Calculated properties

Q: What does PET-OMat-S (machine-learned potential) give for BaCaIrAgN [Imma] (+1% biaxial strain in the (001) plane, other dimensions held) (remark: without LO-TO splitting)?
A: The highest-frequency Γ mode without LO–TO splitting is 762 cm^-1.